Computed values

r²SCAN+rVV10 run on OSeZr (space group R-3m) finished: volumetric mass density = 5.73 g/cm3, formation energy with respect to competing phases = 55 meV/atom, crystal binding energy relative to isolated atoms = 6.47 eV/atom
DFT (r2SCAN) run on PdBe4Zn (space group R3m) finished: volumetric mass density = 5.72 g/cm3, formation energy with respect to competing phases = 134 meV/atom, crystal binding energy relative to isolated atoms = 3.65 eV/atom, electronic density of states at the Fermi level N(E_F) = 0.17 per eV per atom
DFT (r2SCAN) run on Na2O4SiTl2 (space group I-42m) finished: volumetric mass density = 5.38 g/cm3, crystal binding energy relative to isolated atoms = 4.33 eV/atom
DFT (r2SCAN) run on barium silicide (space group P6/mmm) finished: volumetric mass density = 4.25 g/cm3, formation energy with respect to competing phases = 63 meV/atom, crystal binding energy relative to isolated atoms = 4.18 eV/atom, electronic density of states at the Fermi level N(E_F) = 0.62 per eV per atom; vs expt.: BaSi2 (orthorhombic BaSi2 type, Pnma): density 3.54 g/cm³